* CaMg₂Sb₂, film with its surfaces parallel to the (0001) planes, about 8 Å thick: DFT (r2SCAN) VBM depth below vacuum 4.12 eV
* (100) ordered Sn₀.₅Ge₀.₅O₂ surface (#65), 12.9 Å film: TPSS VBM depth below vacuum 8.02 eV